NaW4O8 (space group I4/m) was studied in r²SCAN, where its E_form equals -1.97 eV atom⁻¹.

LiSc2MoSi2 (space group P2_1/m) was studied in r²SCAN, where its cell volume per atom equals 17.2 A^3/atom.

Within r2SCAN, of the electrons alone, at long wavelengths, TaO2I (space group Cmcm) is found to have a refractive index (RI) of 2.483 and an optical birefringence of 0.203.

Hg2ICl (space group I4mm) was studied in r2SCAN+D4, where its ρ equals 7.24 g cm⁻³ and its energy relative to the most stable decomposition products equals 12 meV/atom.